- WTe2 in R3m, at 300 K: r2SCAN+rVV10 100 × F_cubic/F_harmonic at classical thermal displacements 13, 100 × τ_4ph⁻¹/τ_total⁻¹ for heat-carrying modes 4, coherences' conductivity κ_C as a percentage of total lattice thermal conductivity 0.00